Q: What does DFT-r2SCAN give for CaRuZn (Imma, no. 74)?
A: The number of electrons in occupied 4d states per Ru atom is 7.8, the ruthenium 4d band centre (filled states only, Fermi level at zero) is -2.20 eV, the number of electrons in occupied 3d states per Zn atom is 10 and the zinc 3d band centre (filled states only, Fermi level at zero) is -7.44 eV.

Task: estimate the DFT-r2SCAN result for TlMn$_{3}$S$_{5}$ (P-1, no. 2).
Answer: magnetization M 0.00 Bohr magnetons per atom

Task: estimate the DFT-r2SCAN result for HfCu4Al (F-43m).
Answer: DOS at E$_{F}$ with SOC 0.43 per eV per atom and binding energy per atom relative to free atoms (SOC included) 4.40 eV atom⁻¹

Q: What does DFT-r2SCAN give for LaFe2C3 (Cmcm)?
A: The electric field gradient V$_{zz}$ at La is 6.87 ×10²¹ V/m², the electric field gradient asymmetry η at the lanthanum nucleus is 0.87, the La quadrupolar coupling magnitude is 34.2 MHz, the highest La NQR frequency is 6.73 MHz, the electric field gradient V$_{zz}$ at Fe is 6.09 ×10²¹ V/m² and the electric field gradient asymmetry η at the iron nucleus is 0.13.

Task: estimate the DFT-HSE06 result for SrCuMnSe$_{3}$ (Cmcm, no. 63).
Answer: calculated VBM–CBM gap 0.00 eV

Task: estimate the DFT-r2SCAN result for Mg$_{5}$TiPd$_{6}$ (Cmmm, no. 65).
Answer: Ti 3d partial density of states at the Fermi level per eV per Ti atom 1.44 and Pd 4d partial density of states at the Fermi level per eV per Pd atom 0.22

Task: estimate the DFT-r2SCAN result for TiAg$_{4}$Zn$_{5}$ (P4/mmm, no. 123).
Answer: hyperbolic bandwidth 0.00 eV and absorptive part ε$_{2}$ of the interband dielectric function averaged from 800 to 2500 nm 38

Task: estimate the DFT-r2SCAN result for Rh$_{2}$CrGa (I4/mmm, no. 139) (remark: metallic, and in good metals electrons carry most of the heat).
Answer: ratio of bulk modulus to shear modulus 2.30, longitudinal elastic wave velocity (v$_{l}$) 5.72 km s⁻¹, shear wave velocity 3.00 km s⁻¹, average speed of sound 3.36 km s⁻¹, Debye temperature T$_{D}$ 419 K and minimal lattice thermal conductivity (k$_{min}$) 1.1 W/(m K)